Computed values

At the r2SCAN+rVV10 level, the band of the rock of CH3 bonded to Ga and Mo (the higher in wavenumber of 2 such; one mode per cell) at the reacting site after the step GaMe3 → GaMe2* + Me* on bare Mo(110) (1.1 nm² cell) (remark: such values missed their lab check in r2SCAN+rVV10; the product may have lower forms) shows a harmonic wavenumber of 664 cm^-1 and a harmonic wavenumber with deuterium substituted for hydrogen of 500 cm^-1.